Simulation summary

gas-phase dissociative ionization e⁻ + RhCp(CO)(py) → Rh(CO)(py) + Cp⁺ + 2 e⁻, py: pyridine
functional: ωB97M-V//ωB97X-D3(BJ)
remark: not checked against measurements
E_th (thermochemical, 0 K): 11.29 eV